| Formula | System | Functional | Remark | Result |
|---|---|---|---|---|
| a-InGaO (In:Ga = 2:1) | nearest metal to an H on metal at an O vacancy holding one H (charge -1; with two electrons trapped on metals) | LAK ΔSCF on r2SCAN geometries | not checked against measurements; a learned potential made the glass; most sites may ionize in a larger cell; some sites aren't minima in HSE06; some sites include a lasting rearrangement of the glass; most sites are probably less stable than at charge +1 | Ga 2p binding energy shift scatter (1σ, 15 sites where the selected atom is Ga) 0.31 eV |
| a-InGaZnO (In:Ga:Zn = 1:3:6) | metal with a share of the trapped electrons at interstitial H (charge -1; with two electrons trapped on metals) | r2SCAN ΔSCF | not checked against measurements; a learned potential made the glass; some sites may ionize in a larger cell; some sites include a lasting rearrangement of the glass; most sites are probably less stable than at charge +1 | Ga 2p binding energy shift scatter (1σ, 11 sites where the selected atom is Ga) 0.20 eV |
| low-density amorphous InGaZnO4 (4.75 g/cm³) | metal with a share of the trapped electrons at interstitial H (charge -1; with two electrons trapped on metals) | LAK ΔSCF on r2SCAN geometries | not checked against measurements; a learned potential made the glass; some sites may ionize in a larger cell; some sites aren't minima in HSE06; most sites include a lasting rearrangement of the glass; most sites are probably less stable than at charge +1 | Ga 2p binding energy shift scatter (1σ, 6 sites where the selected atom is Ga) 0.23 eV |
| amorphous In-Ga-Zn oxide (In:Ga:Zn = 10:1:1) | metal with a share of the trapped electrons at an O vacancy holding one H (charge -1; with two electrons trapped on metals) | r2SCAN ΔSCF | not checked against measurements; a learned potential made the glass; most sites may ionize in a larger cell; some sites aren't minima in HSE06; some sites include a lasting rearrangement of the glass; most sites are probably less stable than at charge +1 | Ga 2p binding energy shift scatter (1σ, 7 sites where the selected atom is Ga) 0.22 eV; In 3d binding energy shift scatter (1σ, 33 sites where the selected atom is In) 0.24 eV |
| a-InGaO (In:Ga = 1:1) | metal atom (of those within 4 Å) whose 1s level changes most at an O vacancy (charge +2) | LAK ΔSCF on r2SCAN geometries | not checked against measurements; a learned potential made the glass; some sites include a lasting rearrangement of the glass | Ga 2p binding energy shift scatter (1σ, 11 sites where the selected atom is Ga) 0.47 eV |
| amorphous In-Ga-Zn oxide (In:Ga:Zn = 2:1:1) | metal atom (of those within 4 Å) whose 1s level changes most at an O vacancy (charge +2) | r2SCAN ΔSCF | not checked against measurements; a learned potential made the glass; most sites include a lasting rearrangement of the glass | Ga 2p binding energy shift scatter (1σ, 5 sites where the selected atom is Ga) 0.44 eV |
| a-GaZnO (Ga:Zn = 5:1) | nearest metal to an H on metal at interstitial H (charge -1) | HSE06 ΔSCF on r2SCAN geometries | not checked against measurements; a learned potential made the glass; some sites include a lasting rearrangement of the glass; most sites probably have a lower form | Ga 2p binding energy shift scatter (1σ, 26 sites where the selected atom is Ga) 0.30 eV; Zn 2p binding energy shift scatter (1σ, 6 sites where the selected atom is Zn) 0.34 eV |
| amorphous In-Ga oxide (In:Ga = 1:5) | metal atom (of those within 4 Å) whose 1s level changes most at an O vacancy (charge +2) | HSE06 ΔSCF on r2SCAN geometries | not checked against measurements; a learned potential made the glass; some sites include a lasting rearrangement of the glass | Ga 2p binding energy shift scatter (1σ, 32 sites where the selected atom is Ga) 0.49 eV |
| a-InGaZnO (In:Ga:Zn = 1:3:2) | metal with a share of the trapped electrons at interstitial H (charge -1; with two electrons trapped on metals) | HSE06 ΔSCF on r2SCAN geometries | not checked against measurements; a learned potential made the glass; some sites include a lasting rearrangement of the glass; most sites are probably less stable than at charge +1 | Ga 2p binding energy shift scatter (1σ, 20 sites where the selected atom is Ga) 0.30 eV; Zn 2p binding energy shift scatter (1σ, 6 sites where the selected atom is Zn) 0.28 eV |